Simulation summary

1. sinoite (disilicon dinitride oxide), P–P complex (P_Si–P_Si), charge -2, C1 symmetry: RPBE at r²SCAN's lattice bond length P-N (the shortest at the defect) 1.545 Å